Calculated properties

At the HSE06 on r2SCAN geometries level, an H atom (neighbours Zn at 1.82 Å (which has 3 O), In at 1.85 Å (4 O); nearest O at 2.33 and 2.58 Å) at an O vacancy holding one H (charge 0; as H on metal; the missing O was bonded to 2 In and 1 Ga; nearest metals In at 1.7 Å, In at 2.1 Å, Ga at 2.9 Å, Zn at 3.0 Å and Ga at 3.1 Å) in InGaZnO4 in a low-density amorphous state at 5.53 g/cm³ (remark: a learned potential made the glass; it may ionize in a larger cell; this form is never the stable one in HSE06) shows an integrated s spin density within the atom's PAW sphere of 0.040 electrons.

According to HSE06 on r2SCAN geometries, a Ga atom (neighbours O at 1.79, 1.81, 1.85 and 1.86 Å; nearest metal Ga at 3.16 Å; 2.74 Å from the defect) at an O vacancy holding one H (charge 0; as H on metal; the missing O was bonded to 3 Ga; nearest metals Ga at 1.6 Å, Ga at 2.2 Å, Ga at 2.6 Å, Ga at 2.8 Å and Ga at 3.1 Å) in indium gallium oxide (amorphous, 1 In per 2 Ga) (remark: a learned potential made the glass; this form is never the stable one in HSE06) has an integrated s spin density within the atom's PAW sphere of -0.001 electrons, an on-site p spin magnetisation within the PAW radius of -0.003 electrons and a l = 2 spin population in the atom's PAW augmentation sphere of 0.000 electrons.